Crystal; Symmetry; System; Theory; Remark; Result
Pt2NiMgO6; Cmmm, orthorhombic; calculated at 600 K; r2SCAN+U; -; "lattice thermal conductivity κL 13 W m-1 K-1; lattice thermal conductivity without isotope scattering 13 W m-1 K-1; lattice thermal conductivity including grain-boundary scattering (100 nm grains) 7.8 W m-1 K-1; phonon thermal diffusivity 3.7 mm²/s; isochoric heat capacity per unit volume 3.55 MJ/(m³ K); mode-heat-capacity-weighted average anharmonic linewidth as a percentage of frequency 2.9"
BaAsSe2; C2, monoclinic; -; r2SCAN and r2SCAN+rVV10; signs depend on the cell's orientation; "r41^el -1.18 pm/V; r22^el -0.37 pm/V; r61^el 3.39 pm/V; r52^el -0.76 pm/V; r43^el 0.01 pm/V; r32^el -0.03 pm/V"
Ba2ZnSe2F2; P-4m2; -; DFT (r2SCAN); signs depend on the cell's orientation; "r13^el -0.51 pm/V; r51^el -0.63 pm/V"
beta-U2Na2O7; -; -; DFT (r2SCAN); has imaginary modes; "optical permittivity ε_opt 4.03; refr. index 2.01; Δn 0.351; below-bandgap Fresnel reflectance 0.112; electronic polarizability 19.2 Å³ per formula unit; ωLO,max 886 cm⁻¹"
Bi6SiTe10; R-3m, rhombohedral; -; r2SCAN+rVV10; -; "energy above the hull (EAH) 53 meV per atom; atomization energy per atom 2.86 eV per atom; volumetric mass density 7.42 g/cm3; ΔHf (incl. SOC) -0.132 eV per atom"
CrYGeO5; Pbam, orthorhombic; -; r2SCAN+U; -; "centroid of the Y-projected phonon DOS 180 cm⁻¹; centroid of the Cr-projected phonon DOS 340 cm⁻¹; centroid of the Ge-projected phonon DOS 295 cm⁻¹; centroid of the O-projected phonon DOS 478 cm⁻¹"
Hf3SnO8; P2; -; DFT (r2SCAN); -; "vib. free energy (50 K) 67 meV per atom; vib. free energy (100 K) 65 meV per atom; vib. free energy (200 K) 56 meV per atom; vib. free energy (298 K) 40 meV per atom; vib. free energy (600 K) -46 meV per atom; vib. free energy (1000 K) -215 meV per atom"
CaBa3O4; Amm2, orthorhombic; -; DFT (r2SCAN); has imaginary modes; "optical permittivity ε_opt 3.78; refr. index 1.95; Δn 0.022; below-bandgap Fresnel reflectance 0.103; electronic polarizability 18.4 Å³ per formula unit; ωLO,max 458 cm⁻¹"
TaInZn2N4; Pmn2_1, orthorhombic; -; DFT (r2SCAN); -; "optical permittivity ε_opt 6.15; phonon contribution to the static permittivity 5.76; refr. index 2.48; Δn 0.098; below-bandgap Fresnel reflectance 0.181; electronic polarizability 16.0 Å³ per formula unit"
Sc2TeSe2; Immm; -; r2SCAN+rVV10 and r2SCAN; -; "frequency of the most intense Raman mode 120 cm⁻¹; percent of the area under the Raman spectrum due to the strongest band 69; Raman scattering efficiency of the most intense mode 11000 ×10⁻⁹ per cm per sr; Raman scattering efficiency dS/dΩ summed over all modes 16000 ×10⁻⁹ per cm per sr; average high-frequency dielectric constant ε∞ 9.80"
LaAs2; P2_1/c, monoclinic; -; r2SCAN and r2SCAN+rVV10; -; static relative permittivity 22.5
K3Cu2O4; Cmcm; -; hybrid DFT (HSE06); -; "optical permittivity ε_opt 3.33; refr. index 1.82; Δn 0.460; below-bandgap Fresnel reflectance 0.085; electronic polarizability 15.4 Å³ per formula unit"
PdSiSeS2; C2/m, monoclinic; calculated at 300 K; r2SCAN+rVV10; -; "median mean free path Λ of thermal energy carriers 55 nm; median group speed of heat-conducting phonon modes 2.6 km s⁻¹; κ-weighted median phonon relaxation time 18 ps"
Al2Zr3; P4_2/mnm, tetragonal; -; DFT (r2SCAN); -; "root-mean-square displacement of Zr along one axis at 298 K 0.082 Å; root-mean-square displacement of Al along one axis at 298 K 0.082 Å"
Zr3Zn3C; Fd-3m; -; DFT (r2SCAN); -; "electron–phonon coupling constant λ 0.66; relative contribution of the three lowest phonon branches to λ 7 %; superconducting critical temperature Tc 4.5 K; anisotropic superconducting transition temperature 4.8 K; superconducting transition temperature from the McMillan formula 4.9 K; Tc (Allen-Dynes) 5.1 K"
half-Heusler PtScSb; -; -; DFT (r2SCAN); -; "vib. free energy (50 K) 29 meV per atom; vib. free energy (100 K) 25 meV per atom; vib. free energy (200 K) 5 meV per atom; vib. free energy (298 K) -26 meV per atom; vib. free energy (600 K) -163 meV per atom; vib. free energy (1000 K) -406 meV per atom"